Calculated properties

antipolar orthorhombic Pbca Hf₀.₅Zr₀.₅O₂ with an yttrium cation fraction of 6.25% and a compensating oxygen-vacancy concentration of 1.56% of O sites, epitaxially strained to the (111) plane of the polar phase at +3% biaxial strain, in its own lowest-energy orientation, single Hf₁₅Zr₁₅Y₂O₆₃ SQS / r2SCAN+rVV10 / average effective coordination number of Y: 6.4 / mean bond distance of Y to its bonded neighbours: 2.289 Å / average effective coordination number of Hf: 6.7 / mean bond distance of Hf to its bonded neighbours: 2.148 Å / average effective coordination number of Zr: 6.6 / mean bond distance of Zr to its bonded neighbours: 2.160 Å
polar orthorhombic (Pca21) ZrO2 with Y on 6.25% of the cation sites and compensating vacancies on 1.56% of the O sites, clamped to the polar phase's (001) plane at +2% biaxial strain, in its own lowest orientation, one quasi-random Zr30Y2O63 cell / r2SCAN+rVV10 / average effective coordination number of Y: 6.3 / mean bond distance of Y to its bonded neighbours: 2.273 Å / average effective coordination number of Zr: 6.5 / mean bond distance of Zr to its bonded neighbours: 2.150 Å / average effective coordination number of O: 3.3 / mean bond distance of O to its bonded neighbours: 2.155 Å
monoclinic (P21/c) HfO2 with Y on 6.25% of the cation sites and compensating vacancies on 1.56% of the O sites, clamped to the polar phase's (001) plane at +1% biaxial strain, in its own lowest orientation, one quasi-random Hf30Y2O63 cell / r2SCAN+rVV10 / average effective coordination number of Y: 6.3 / mean bond distance of Y to its bonded neighbours: 2.244 Å / average effective coordination number of Hf: 6.7 / mean bond distance of Hf to its bonded neighbours: 2.132 Å / average effective coordination number of O: 3.4 / mean bond distance of O to its bonded neighbours: 2.137 Å